Relaxed structures from a DFT study of interstitial H near the interface of HfO2 on Ge(001)

They can include metastable forms and reference structures, such as a clean host or a free molecule. Learned potentials proposed many of the starting structures, and made any amorphous part.

A periodic cell (Ge88H5Hf37O86, charge -1), relaxed in r2SCAN:
216
Lattice="11.3521 0 0 0 11.3521 0 -0.0988 -0.4446 27.7928" pbc="T T T"
H 5.802 0.328 0.103
Ge 0.445 2.537 0.502
Ge 8.215 5.558 0.522
Ge 5.906 7.975 0.489
Ge 11.146 8.887 0.452
Ge 2.736 0.073 0.559
Ge 5.202 3.372 0.611
Ge 8.774 0.022 0.674
Ge 3.298 5.041 0.73
Ge 4.873 1.035 1.154
Ge 9.908 7.062 1.656
Ge 7.171 9.77 1.731
Ge 10.126 1.461 2.044
Ge 4.249 6.943 1.966
Ge 1.349 10.016 2.003
Ge 1.552 4.052 2.08
Ge 6.983 4.181 2.075
Ge -0.012 5.629 3.149
Ge 5.742 11.25 3.141
Ge 8.562 8.405 3.249
Ge 3.004 2.49 3.295
Ge 2.802 8.471 3.263
Ge 8.536 2.799 3.357
Ge 0.038 0.005 3.545
Ge 5.654 5.639 3.51
Ge 7.09 1.31 4.679
Ge 9.935 4.287 4.721
Ge 1.381 7.02 4.661
Ge 4.246 9.937 4.652
Ge 4.166 4.12 4.752
Ge 7.112 7.102 4.78
Ge 9.899 9.85 4.753
Ge 1.471 1.461 4.884
Ge 8.478 -0.071 6.148
Ge 5.673 2.753 6.118
Ge 2.802 5.616 6.114
Ge -0.012 8.426 6.127
Ge 5.652 8.526 6.136
Ge 2.848 -0.057 6.194
Ge 11.315 2.841 6.197
Ge 8.511 5.665 6.179
Ge 7.085 4.182 7.543
Ge 4.208 7.053 7.525
Ge 4.3 1.349 7.597
Ge 9.888 1.374 7.569
Ge 1.416 4.243 7.596
Ge 9.944 7.047 7.61
Ge 1.41 9.834 7.554
Ge 7.083 9.894 7.595
Ge -0.025 -0.084 8.944
Ge 5.63 5.609 8.928
Ge 5.69 -0.066 9.034
Ge 2.853 2.791 8.975
Ge 8.495 2.8 9.001
Ge 0.001 5.628 9.027
Ge 2.794 8.422 8.997
Ge 8.527 8.492 9.008
Ge 1.404 1.338 10.325
Ge 7.065 7.029 10.321
Ge 7.106 1.375 10.428
Ge 4.234 4.227 10.434
Ge 9.963 4.182 10.426
Ge 4.223 9.843 10.378
Ge 1.365 7.052 10.48
Ge 9.95 9.9 10.481
Ge 2.793 -0.072 11.748
Ge 8.524 5.679 11.738
Ge 0.03 2.69 11.814
Ge 5.669 2.774 11.823
Ge 5.625 8.39 11.755
Ge 8.572 0.036 11.883
Ge 2.736 5.581 11.876
Ge -0.006 8.479 11.973
Ge 7.28 4.099 13.124
Ge 7.047 9.914 13.071
Ge 4.151 1.373 13.17
Ge 4.192 6.979 13.232
Ge 1.32 4.148 13.309
Ge 9.888 7.006 13.347
Ge 1.477 9.936 13.34
Ge 10.043 1.35 13.418
Ge 5.89 5.633 14.298
Ge 5.498 -0.175 14.436
Ge 10.805 5.1 14.539
Ge 8.179 8.36 14.542
Ge 9.111 3.294 14.599
Ge 3.179 8.733 14.624
Ge 2.611 2.544 14.685
O 6.757 7.215 14.706
Ge 0.255 0.082 14.91
O 4.379 9.996 15.239
O 1.468 1.341 15.535
H 6.306 0.485 15.571
O 5.841 5.18 16.013
H 11.251 5.356 15.965
O 3.526 2.833 16.128
O 2.579 8.442 16.224
O 8.686 2.998 16.301
O 7.977 8.797 16.256
O 10.871 10.785 16.341
O 2.989 5.615 16.359
O 8.45 5.913 16.673
Hf 6.56 7.094 16.856
O 0.002 7.893 17.011
O 4.937 8.041 17.199
O 4.306 0.523 17.34
Hf 1.816 6.887 17.426
O 8.067 0.472 17.488
O 5.759 3.003 17.502
Hf 7.471 4.155 17.465
O 2.061 10.631 17.528
Hf 3.963 4.382 17.553
Hf 3.998 9.789 17.559
Hf 2.404 1.294 17.714
O 0.241 5.626 17.922
Hf 6.192 1.08 17.962
Hf 0.229 9.692 18.038
O 2.174 3.315 18.111
Hf 9.807 6.689 18.19
Hf 8.151 9.796 18.157
O 6.086 10.257 18.189
O 5.813 5.596 18.363
Hf 9.713 1.524 18.512
O 7.58 7.682 18.526
O 0.475 1.183 18.571
O 9.836 8.592 18.816
O 2.784 5.658 18.896
O 1.856 8.312 18.89
O 9.836 10.871 18.857
O 8.007 2.681 18.969
O 10.434 3.453 18.965
O 8.3 5.224 18.968
Hf 0.876 4.253 19.297
O 3.934 9.869 19.575
O 2.864 1.107 19.748
O 5.734 0.947 19.86
O 4.229 3.737 19.863
Hf 6.76 6.411 19.933
O 0.577 10.193 20.055
O 7.726 10.163 20.133
O 10.216 6.114 20.177
Hf 9.041 3.991 20.471
O 5.947 8.138 20.508
O 10.047 1.359 20.604
Hf 5.723 10.218 20.581
Hf 0.978 0.834 20.657
O 1.232 2.853 20.824
Hf 2.404 9.081 20.754
Hf 4.411 2.065 20.895
Hf 3.387 5.412 20.852
O 1.231 5.426 21.016
Hf 9.55 10.394 20.974
O 7.831 5.409 21.335
O 3.334 7.337 21.33
O 5.352 5.757 21.474
O 10.441 3.893 21.913
Hf 10.974 6.72 21.938
O 9.534 8.573 21.903
O 4.171 9.528 22.037
O 2.015 10.827 21.974
O 8.045 2.993 22.056
O 0.888 8.299 22.13
O 5.422 0.305 22.222
O 10.907 -0.135 22.358
O 8.362 0.127 22.37
Hf 5.159 7.739 22.403
O 3.2 1.734 22.475
O 5.334 3.123 22.492
O 3.033 4.371 22.536
Hf 1.01 3.862 22.633
O 6.743 9.202 22.723
Hf 9.662 1.832 22.758
Hf 6.761 4.478 22.775
Hf 3.642 -0.139 23.296
O 0.345 2.042 23.418
O 9.528 6.427 23.351
O 6.772 6.682 23.37
Hf 0.589 9.86 23.447
O 0.613 5.677 23.528
Hf 8.38 8.191 23.646
Hf 6.795 -0.209 23.748
Hf 3.861 3.184 23.978
O 4.6 7.444 24.318
O 2.431 9.842 24.265
O 9.532 3.387 24.426
O 10.328 9.047 24.435
O 9.293 0.967 24.627
O 4.994 10.407 24.621
O 6.722 1.608 24.739
O 1.885 3.667 24.677
O 7.376 4.534 24.733
O 4.887 4.711 24.765
O 3.123 1.371 24.921
O 7.973 9.874 24.896
O 0.298 -0.16 25.136
Hf 9.367 5.369 25.066
Hf 1.145 1.697 25.265
Hf 6.083 6.292 25.296
Hf 1.432 5.679 25.457
O 8.126 6.995 25.46
Hf 3.644 8.824 25.533
O 2.164 7.47 25.597
Hf 9.72 10.619 25.6
Hf 8.248 2.424 25.652
O 10.98 5.733 26.171
O 5.233 7.819 26.646
O 11.212 2.49 26.654
H 0.382 8.07 26.939
O 8.521 0.583 26.992
H 5.691 2.904 26.966
O 8.64 4.12 26.951
O 2.572 4.961 26.958
O 3.11 9.818 27.157
O 1.591 0.92 27.589
O 6.709 6.058 27.597
O 9.904 9.792 27.588

A periodic cell (Ge88H5Hf37O86, charge -1), relaxed in r2SCAN:
216
Lattice="11.3521 0 0 0 11.3521 0 -0.0988 -0.4446 27.7928" pbc="T T T"
Ge 8.028 5.5 0.37
Ge 11.044 8.834 0.411
Ge 0.392 2.576 0.467
Ge 2.667 0.102 0.551
Ge 3.407 5.058 0.642
Ge 8.768 0.072 0.66
Ge 5.163 3.246 0.68
Ge 5.424 8.62 0.666
H 4.37 9.71 0.973
Ge 9.739 7.035 1.57
Ge 7.16 9.903 1.802
Ge 4.228 1.382 1.925
Ge 1.514 4.193 1.924
Ge 1.331 9.903 1.917
Ge 10.129 1.472 2.038
Ge 6.985 4.119 2.043
Ge 4.318 6.911 1.958
Ge 11.272 5.673 3.103
Ge 2.795 8.394 3.243
Ge 8.527 8.437 3.231
Ge 5.711 11.295 3.248
Ge 2.8 2.719 3.416
Ge 8.533 2.781 3.364
Ge 5.701 5.609 3.473
Ge 0.038 11.288 3.458
Ge 7.094 1.325 4.733
Ge 9.94 4.277 4.7
Ge 1.341 7.014 4.653
Ge 9.896 9.837 4.741
Ge 4.241 9.867 4.659
Ge 4.231 4.168 4.793
Ge 7.114 7.095 4.769
Ge 1.426 1.352 4.873
Ge 2.77 5.611 6.112
Ge 11.327 8.419 6.132
Ge 5.645 8.481 6.148
Ge 2.872 -0.097 6.189
Ge 8.484 -0.087 6.154
Ge 5.683 2.751 6.16
Ge 11.322 2.82 6.174
Ge 8.523 5.663 6.166
Ge 4.197 7.03 7.533
Ge 4.29 1.339 7.604
Ge 9.893 1.358 7.565
Ge 1.411 4.218 7.595
Ge 7.092 4.198 7.554
Ge 9.936 7.043 7.616
Ge 1.402 9.826 7.555
Ge 7.08 9.872 7.591
Ge 5.624 5.602 8.944
Ge -0.026 -0.093 8.951
Ge 5.688 -0.08 9.029
Ge 2.847 2.779 8.985
Ge 8.501 2.796 8.995
Ge -0.007 5.614 9.022
Ge 2.787 8.412 8.996
Ge 8.518 8.481 9.019
Ge 1.397 1.33 10.334
Ge 7.057 7.023 10.335
Ge 7.107 1.365 10.421
Ge 4.233 4.213 10.443
Ge 9.958 4.175 10.431
Ge 4.221 9.833 10.377
Ge 1.359 7.039 10.477
Ge 9.946 9.89 10.485
Ge 2.791 -0.082 11.746
Ge 8.517 5.669 11.748
Ge 0.024 2.687 11.821
Ge 5.674 2.763 11.826
Ge 5.619 8.386 11.764
Ge 8.57 0.03 11.885
Ge 2.732 5.575 11.877
Ge -0.01 8.467 11.974
Ge 7.273 4.093 13.14
Ge 7.045 9.908 13.075
Ge 4.147 1.363 13.166
Ge 4.185 6.974 13.236
Ge 1.315 4.146 13.312
Ge 1.472 9.932 13.337
Ge 10.036 1.349 13.424
Ge 9.883 6.997 13.353
Ge 5.879 5.632 14.312
Ge 5.494 -0.181 14.436
Ge 8.174 8.351 14.549
Ge 9.106 3.291 14.618
Ge 10.803 5.095 14.551
Ge 3.172 8.731 14.622
Ge 2.612 2.544 14.68
O 6.751 7.21 14.713
Ge 0.254 0.081 14.908
O 4.378 9.987 15.232
O 1.467 1.344 15.522
H 6.304 0.485 15.564
O 5.818 5.185 16.024
H 11.251 5.352 15.978
O 3.538 2.844 16.11
O 2.564 8.449 16.216
O 8.686 3 16.317
O 2.974 5.621 16.347
O 7.981 8.792 16.258
O 10.866 10.783 16.332
O 8.438 5.909 16.685
Hf 6.552 7.095 16.874
O -0.008 7.902 17.018
O 4.919 8.034 17.197
O 4.295 0.521 17.322
Hf 1.81 6.893 17.424
O 8.064 0.484 17.489
O 5.757 3.003 17.503
Hf 7.467 4.157 17.494
Hf 3.962 4.393 17.543
O 2.052 10.638 17.521
Hf 3.989 9.787 17.563
Hf 2.397 1.299 17.718
Hf 6.179 1.072 17.946
O 0.234 5.637 17.925
Hf 0.226 9.702 18.04
O 2.169 3.326 18.089
Hf 9.8 6.701 18.203
Hf 8.148 9.807 18.156
O 6.083 10.254 18.156
O 5.816 5.601 18.373
Hf 9.707 1.542 18.523
O 7.574 7.69 18.536
O 0.467 1.201 18.564
O 9.831 8.607 18.826
O 2.789 5.673 18.883
O 1.869 8.325 18.883
O 9.833 10.886 18.86
O 8.004 2.696 18.988
O 10.424 3.473 18.973
O 8.293 5.238 18.991
Hf 0.875 4.253 19.29
O 3.94 9.879 19.576
O 2.86 1.116 19.733
O 5.732 0.939 19.843
O 4.227 3.754 19.838
Hf 6.756 6.418 19.957
O 0.583 10.206 20.046
O 7.719 10.161 20.127
O 10.206 6.145 20.18
Hf 9.031 4.01 20.497
O 5.938 8.137 20.528
O 10.056 1.381 20.609
Hf 5.722 10.212 20.597
Hf 0.974 0.844 20.663
O 1.237 2.865 20.815
Hf 3.39 5.434 20.839
Hf 2.411 9.088 20.756
Hf 4.423 2.079 20.866
O 1.235 5.441 20.998
Hf 9.547 10.38 20.973
O 7.816 5.416 21.369
O 3.33 7.348 21.353
O 5.346 5.773 21.499
O 10.458 3.947 21.906
Hf 10.975 6.731 21.937
O 9.519 8.567 21.911
O 4.177 9.531 22.039
O 2.02 10.842 21.96
O 8.063 3.007 22.089
O 0.878 8.316 22.115
O 5.436 0.307 22.211
O 10.907 -0.143 22.345
O 8.366 0.128 22.35
O 3.218 1.742 22.447
O 5.353 3.115 22.444
O 3.039 4.371 22.504
Hf 5.166 7.738 22.451
Hf 1.017 3.883 22.621
Hf 9.669 1.834 22.742
O 6.744 9.204 22.725
Hf 6.733 4.502 22.83
Hf 3.651 -0.128 23.28
O 0.372 2.036 23.37
O 9.559 6.433 23.376
O 6.795 6.696 23.415
Hf 0.592 9.867 23.444
O 0.669 5.722 23.521
Hf 6.808 -0.189 23.742
Hf 8.37 8.178 23.66
Hf 3.88 3.186 23.932
O 2.443 9.827 24.221
O 9.609 3.39 24.406
O 4.603 7.459 24.37
O 10.338 9.053 24.443
O 9.284 0.965 24.6
O 1.898 3.682 24.65
O 4.994 4.713 24.601
O 5.009 10.427 24.6
O 6.714 1.626 24.727
O 7.453 4.499 24.762
O 3.122 1.381 24.889
O 7.975 9.874 24.892
O 0.302 -0.146 25.126
Hf 9.417 5.36 25.076
Hf 1.15 1.714 25.228
Hf 1.487 5.725 25.433
Hf 6.112 6.284 25.413
O 8.158 6.972 25.506
Hf 3.669 8.877 25.531
Hf 8.269 2.464 25.606
Hf 9.717 10.628 25.588
O 2.175 7.531 25.701
O 11.053 5.71 26.177
O 11.194 2.498 26.611
O 5.248 7.942 26.708
O 2.732 4.957 26.849
H 0.259 8.052 26.879
O 8.501 0.6 26.972
O 8.746 4.028 26.968
O 3.162 10.152 26.983
H 5.546 2.423 27.059
O 6.501 5.684 27.358
O 1.553 0.972 27.606
O 9.858 9.805 27.589

A periodic cell (Ge88H5Hf37O86, charge +1), relaxed in r2SCAN:
216
Lattice="11.3521 0 0 0 11.3521 0 -0.0988 -0.4446 27.7928" pbc="T T T"
Ge 11.086 8.867 0.412
Ge 0.441 2.501 0.476
Ge 8.191 5.573 0.496
Ge 2.72 0.065 0.593
Ge 3.381 5.033 0.638
Ge 6.015 8.067 0.574
Ge 8.787 0.079 0.677
Ge 5.184 3.261 0.664
Ge 9.859 7.084 1.653
Ge 7.188 9.884 1.813
Ge 4.255 1.401 1.928
Ge 1.527 4.145 1.94
Ge 4.235 6.98 1.879
Ge 1.32 9.95 1.949
Ge 6.984 4.161 2.038
Ge 10.143 1.478 2.059
Ge 11.328 5.652 3.142
Ge 2.801 8.467 3.247
Ge 5.697 11.274 3.24
Ge 8.565 8.45 3.287
Ge 2.833 2.718 3.442
Ge 8.543 2.811 3.359
Ge 5.68 5.681 3.43
Ge 0.04 -0.039 3.5
Ge 7.124 1.314 4.707
Ge 9.957 4.279 4.72
Ge 1.396 7.014 4.657
Ge 4.259 9.875 4.692
Ge 4.258 4.194 4.783
Ge 7.123 7.097 4.778
Ge 9.928 9.852 4.786
Ge 1.451 1.361 4.898
Ge 5.71 2.754 6.137
Ge 2.806 5.616 6.13
Ge 0.014 8.415 6.141
Ge 2.886 -0.09 6.215
Ge 8.502 -0.076 6.172
Ge -0.01 2.826 6.193
Ge 8.533 5.662 6.176
Ge 5.668 8.485 6.168
Ge 4.311 1.355 7.605
Ge 9.911 1.365 7.581
Ge 1.431 4.227 7.606
Ge 7.111 4.189 7.558
Ge 4.222 7.034 7.554
Ge 9.954 7.046 7.617
Ge 1.423 9.825 7.575
Ge 7.096 9.882 7.606
Ge -0.011 -0.094 8.964
Ge 5.703 -0.069 9.035
Ge 2.866 2.785 8.994
Ge 8.518 2.797 9.008
Ge 0.008 5.618 9.028
Ge 5.646 5.595 8.953
Ge 2.807 8.413 9.014
Ge 8.537 8.483 9.025
Ge 1.416 1.33 10.339
Ge 7.076 7.02 10.343
Ge 7.122 1.367 10.431
Ge 9.975 4.179 10.438
Ge 4.239 9.839 10.386
Ge 4.252 4.214 10.456
Ge 1.371 7.04 10.486
Ge 9.958 9.891 10.497
Ge 2.807 -0.081 11.754
Ge 0.039 2.687 11.822
Ge 5.691 2.761 11.841
Ge 8.534 5.665 11.759
Ge 5.634 8.386 11.77
Ge 8.577 0.028 11.895
Ge 2.745 5.574 11.883
Ge 0.001 8.464 11.982
Ge 7.052 9.907 13.088
Ge 4.165 1.359 13.177
Ge 7.296 4.086 13.156
Ge 4.194 6.974 13.242
Ge 1.327 4.144 13.315
Ge 1.488 9.924 13.337
Ge 10.049 1.348 13.421
Ge 9.895 6.995 13.363
Ge 5.89 5.626 14.308
Ge 5.496 -0.192 14.454
Ge 9.134 3.283 14.635
Ge 10.821 5.095 14.558
Ge 8.18 8.345 14.555
Ge 3.174 8.723 14.641
Ge 2.62 2.538 14.68
O 6.747 7.212 14.717
Ge 0.261 0.072 14.892
O 4.372 9.985 15.256
O 1.476 1.33 15.523
H 6.302 0.47 15.586
O 5.824 5.178 16.025
H 11.268 5.357 15.983
O 3.511 2.832 16.139
O 2.547 8.448 16.235
O 8.731 2.985 16.349
O 7.975 8.784 16.269
O 10.87 10.783 16.32
O 2.965 5.623 16.373
O 8.428 5.913 16.684
Hf 6.536 7.092 16.867
O -0.042 7.906 17.041
O 4.913 8.04 17.212
O 4.283 0.516 17.34
Hf 1.79 6.892 17.439
O 8.027 0.473 17.47
O 5.75 3.006 17.507
Hf 7.464 4.157 17.466
Hf 3.945 4.389 17.557
Hf 3.974 9.785 17.579
O 2.041 10.632 17.552
Hf 2.383 1.303 17.686
O 0.212 5.641 17.939
Hf 6.163 1.08 17.957
Hf 0.205 9.705 18.033
O 2.152 3.32 18.113
Hf 8.121 9.799 18.146
Hf 9.778 6.711 18.212
O 6.063 10.249 18.213
O 5.785 5.601 18.376
Hf 9.685 1.54 18.465
O 7.559 7.681 18.542
O 0.458 1.188 18.561
O 9.819 10.884 18.794
O 2.756 5.668 18.909
O 1.839 8.319 18.909
O 9.814 8.609 18.889
O 7.993 2.676 18.979
O 10.419 3.452 18.968
O 8.276 5.22 18.977
Hf 0.857 4.26 19.295
O 3.923 9.865 19.604
O 2.84 1.106 19.733
O 5.72 0.943 19.863
O 4.205 3.751 19.852
Hf 6.736 6.403 19.945
O 0.514 10.192 20.074
O 7.727 10.16 20.13
O 10.185 6.108 20.188
Hf 9.018 3.972 20.466
Hf 0.96 0.847 20.627
O 10.034 1.338 20.582
O 5.932 8.128 20.559
Hf 5.727 10.211 20.587
O 1.225 2.86 20.826
Hf 2.388 9.076 20.765
Hf 4.381 2.066 20.852
Hf 3.365 5.419 20.858
Hf 9.583 10.354 20.903
O 1.204 5.433 21.032
O 7.793 5.371 21.338
O 3.313 7.338 21.378
O 5.324 5.758 21.503
O 10.418 3.865 21.913
Hf 10.957 6.731 21.924
O 9.532 8.556 21.894
O 1.994 10.826 21.98
O 8.032 2.959 22.072
O 4.152 9.517 22.073
O 5.423 0.29 22.23
O 0.877 8.306 22.158
O 10.871 -0.143 22.349
O 8.351 0.087 22.359
O 5.311 3.096 22.446
Hf 5.141 7.736 22.441
O 3.196 1.731 22.461
O 3.006 4.375 22.54
Hf 0.979 3.858 22.63
Hf 9.656 1.793 22.718
O 6.735 9.2 22.75
Hf 6.73 4.438 22.767
Hf 3.64 -0.13 23.276
O 9.512 6.428 23.328
O 0.341 2.015 23.395
O 6.781 6.676 23.367
Hf 0.558 9.884 23.435
O 0.573 5.678 23.556
Hf 8.387 8.2 23.628
Hf 6.819 -0.182 23.726
Hf 3.851 3.167 23.941
O 2.402 9.876 24.304
O 9.582 3.372 24.441
O 10.278 9.069 24.422
O 4.666 7.472 24.453
O 9.216 0.944 24.598
O 4.976 4.688 24.65
O 4.979 10.411 24.633
O 6.687 1.643 24.731
O 1.868 3.663 24.666
O 7.435 4.528 24.715
O 3.108 1.367 24.902
Hf 9.447 5.354 25.031
O 7.898 9.844 24.968
O 0.255 -0.157 25.139
Hf 1.134 1.699 25.236
Hf 6.18 6.235 25.253
Hf 1.465 5.699 25.438
O 8.168 6.97 25.462
Hf 3.628 8.918 25.52
Hf 8.237 2.45 25.62
Hf 9.677 10.626 25.596
O 2.209 7.5 25.682
O 11.035 5.714 26.198
H 6.285 8.91 26.349
O 11.195 2.468 26.646
O 5.626 8.244 26.636
O 2.707 4.93 26.846
O 8.627 4.145 26.935
H 0.289 8.073 26.878
O 8.489 0.613 26.994
H 5.559 2.443 27.037
O 3.379 9.903 27.25
O 1.595 0.891 27.567
O 6.664 6.12 27.583
O 9.858 9.804 27.592

A periodic cell (Ge88H5Hf37O86, charge +1), relaxed in r2SCAN:
216
Lattice="11.3521 0 0 0 11.3521 0 -0.0988 -0.4446 27.7928" pbc="T T T"
Ge 6.295 8.226 0.268
Ge 11.1 8.857 0.392
Ge 0.45 2.484 0.483
Ge 8.243 5.542 0.542
Ge 2.734 0.042 0.595
Ge 3.362 4.982 0.624
Ge 8.831 0.089 0.654
Ge 5.189 3.238 0.655
H 4.969 7.888 1.286
Ge 9.9 7.06 1.658
Ge 7.238 9.932 1.822
Ge 4.242 1.395 1.934
Ge 1.324 9.923 1.949
Ge 1.528 4.111 1.972
Ge 6.986 4.131 2.043
Ge 10.155 1.469 2.075
Ge 4.073 6.791 2.114
Ge 11.332 5.625 3.167
Ge 5.668 11.26 3.243
Ge 2.721 8.438 3.337
Ge 8.564 8.409 3.273
Ge 8.529 2.773 3.371
Ge 2.83 2.687 3.468
Ge 5.694 5.599 3.506
Ge 0.041 11.285 3.502
Ge 7.117 1.276 4.721
Ge 9.946 4.249 4.728
Ge 1.347 6.974 4.729
Ge 4.25 9.843 4.708
Ge 4.247 4.137 4.836
Ge 7.121 7.079 4.795
Ge 9.915 9.827 4.782
Ge 1.443 1.33 4.914
Ge 5.703 2.703 6.171
Ge -0.017 2.801 6.203
Ge 2.8 5.586 6.162
Ge 8.532 5.639 6.187
Ge 11.325 8.393 6.177
Ge 5.663 8.462 6.183
Ge 2.88 11.237 6.231
Ge 8.497 11.245 6.181
Ge 4.302 1.319 7.633
Ge 9.905 1.342 7.588
Ge 1.42 4.199 7.625
Ge 7.105 4.165 7.565
Ge 4.217 7.012 7.57
Ge 9.932 7.02 7.649
Ge 1.411 9.802 7.584
Ge 7.092 9.859 7.62
Ge -0.016 -0.112 8.971
Ge 2.859 2.762 9.009
Ge 8.516 2.78 9.013
Ge 0.002 5.598 9.043
Ge 5.644 5.574 8.962
Ge 2.798 8.394 9.021
Ge 8.522 8.463 9.047
Ge 5.7 -0.096 9.054
Ge 1.408 1.312 10.35
Ge 7.119 1.353 10.436
Ge 9.968 4.16 10.448
Ge 7.066 6.999 10.357
Ge 4.231 9.818 10.395
Ge 4.246 4.198 10.462
Ge 1.366 7.024 10.494
Ge 9.955 9.875 10.503
Ge 2.804 -0.095 11.759
Ge 0.035 2.674 11.828
Ge 5.69 2.75 11.842
Ge 8.533 5.652 11.767
Ge 5.624 8.368 11.776
Ge 8.58 0.019 11.895
Ge 2.742 5.561 11.886
Ge -0.001 8.453 11.988
Ge 7.051 9.898 13.075
Ge 4.161 1.353 13.172
Ge 7.292 4.075 13.158
Ge 4.188 6.962 13.246
Ge 1.323 4.137 13.314
Ge 1.482 9.918 13.342
Ge 10.047 1.338 13.426
Ge 9.895 6.986 13.367
Ge 5.891 5.624 14.302
Ge 5.503 -0.192 14.44
Ge 8.182 8.345 14.545
Ge 9.133 3.276 14.633
Ge 10.819 5.087 14.56
Ge 3.177 8.721 14.63
Ge 2.622 2.54 14.675
O 6.751 7.211 14.698
Ge 0.266 0.076 14.899
O 4.375 9.987 15.233
O 1.478 1.338 15.518
H 6.315 0.466 15.569
O 5.823 5.185 16.016
H 11.267 5.341 15.987
O 3.533 2.85 16.112
O 2.555 8.46 16.225
O 8.737 2.987 16.345
O 2.97 5.637 16.347
O 7.977 8.798 16.251
O 10.865 10.797 16.324
O 8.436 5.917 16.66
Hf 6.545 7.103 16.853
O -0.034 7.915 17.016
O 4.923 8.053 17.188
O 4.291 0.527 17.317
Hf 1.794 6.902 17.422
O 8.039 0.487 17.462
O 5.76 3.017 17.492
Hf 7.473 4.168 17.46
Hf 3.956 4.404 17.534
O 2.045 10.645 17.532
Hf 3.98 9.798 17.554
Hf 2.392 1.31 17.698
Hf 6.169 1.092 17.94
O 0.22 5.649 17.918
Hf 0.211 9.714 18.03
O 2.167 3.332 18.087
Hf 8.135 9.817 18.142
Hf 9.789 6.726 18.19
O 6.071 10.264 18.198
O 5.802 5.614 18.358
Hf 9.697 1.556 18.463
O 7.579 7.695 18.516
O 0.468 1.208 18.558
O 9.825 10.904 18.808
O 2.768 5.678 18.882
O 1.831 8.332 18.887
O 9.825 8.626 18.857
O 8.007 2.696 18.972
O 10.43 3.472 18.956
O 8.289 5.24 18.96
Hf 0.873 4.27 19.276
O 3.92 9.885 19.568
O 2.852 1.123 19.733
O 5.724 0.967 19.842
O 4.215 3.76 19.843
Hf 6.751 6.425 19.925
O 0.534 10.217 20.059
O 7.73 10.184 20.121
O 10.196 6.14 20.168
Hf 9.036 4.006 20.451
O 5.942 8.157 20.503
Hf 0.966 0.867 20.639
O 10.055 1.367 20.585
Hf 5.722 10.237 20.553
Hf 2.389 9.099 20.739
O 1.235 2.883 20.814
Hf 3.376 5.433 20.834
Hf 4.399 2.085 20.863
Hf 9.577 10.387 20.919
O 1.216 5.452 21.004
O 7.819 5.413 21.325
O 3.323 7.36 21.313
O 5.34 5.777 21.464
O 10.43 3.918 21.901
Hf 10.955 6.757 21.916
O 9.529 8.579 21.892
O 4.157 9.547 22.028
O 1.998 10.844 21.973
O 8.044 2.995 22.051
O 0.883 8.324 22.128
O 5.42 0.319 22.203
O 8.36 0.132 22.348
O 10.883 -0.13 22.353
Hf 5.14 7.761 22.383
O 3.201 1.748 22.457
O 5.321 3.135 22.466
O 3.02 4.398 22.524
Hf 0.99 3.903 22.612
Hf 9.663 1.823 22.709
Hf 6.757 4.47 22.749
O 6.736 9.214 22.722
Hf 3.639 -0.121 23.267
O 9.517 6.451 23.342
O 0.349 2.05 23.365
O 6.759 6.695 23.354
Hf 0.59 9.886 23.433
O 0.616 5.735 23.523
Hf 8.377 8.223 23.627
Hf 6.803 -0.177 23.708
Hf 3.842 3.198 23.945
O 4.565 7.462 24.312
O 2.428 9.875 24.294
O 9.578 3.423 24.427
O 10.319 9.069 24.424
O 9.279 0.995 24.602
O 4.99 10.429 24.603
O 6.712 1.637 24.722
O 1.858 3.702 24.655
O 7.398 4.535 24.711
O 4.901 4.708 24.745
O 3.096 1.4 24.902
O 7.962 9.898 24.888
Hf 9.389 5.398 25.046
O 0.286 -0.134 25.122
Hf 1.126 1.732 25.207
Hf 6.083 6.295 25.225
Hf 1.448 5.745 25.422
O 8.115 7.003 25.465
Hf 3.684 8.896 25.523
Hf 8.247 2.476 25.598
Hf 9.708 10.647 25.566
O 2.194 7.533 25.699
O 11.007 5.76 26.167
O 5.38 7.913 26.552
O 11.219 2.481 26.661
O 8.627 4.139 26.948
O 2.628 4.962 26.889
H 0.323 8.069 26.866
O 8.515 0.617 26.985
H 5.551 2.41 27.029
O 3.424 9.926 27.246
O 1.586 0.862 27.599
O 9.873 9.795 27.575
O 6.742 6.111 27.677
